Simulation summary

1. GaAl2BP4 (space group P3m1), neutral B vacancy, 32-atom cell: hybrid DFT (HSE06) (remark: doubtful: the cell, or its vacuum, may be too small for this result) computed widest gap near the Fermi level 0.606 eV, computed gap between filled and empty levels 0.606 eV
2. cubic magnesium germanide, Mg-site P, 1 out of 16: DFT-LDA (remark: doubtful) substitution energy 1.8 eV
3. Sr2MgZn (space group P4/mmm), (110) surface, 8.2 Å film: rev-vdW-DF2 (remark: doubtful) density of states within about 0.2 eV of the Fermi level 0.991 states/eV per atom
4. FrInO2 (space group I-42d), (110) surface, 11.2 Å film: DFT (PBEsol) ionization potential 4.5 eV
5. La3Al3Si (space group Imm2), (010) surface, 8.8 Å film: DFT (r2SCAN) mean distance to the nearest neighbour 2.789 Å, distance between the film's outermost nuclei 6.801 Å, shortest distance between two atoms 2.488 Å
6. TaIr (space group Pmma, #51), Ir-site Mn (site 1 of 2), 1 out of 12: DFT (r2SCAN) lattice constant a 13.70 Å, lattice constant b 2.885 Å, lattice constant c 4.794 Å, mean distance from the doped site to its 12 nearest neighbours 2.817 Å, change in volume per atom -0.440 %
7. Pd5BiSe (space group P4/mmm): DFT (r2SCAN) lattice constant a 4.182 Å, lattice constant c 7.011 Å
8. (110)-oriented CrNiN2 surface (space group I-42d, #122), 6.1 Å thick film: DFT (PBEsol) surface energy 1.6 J/m²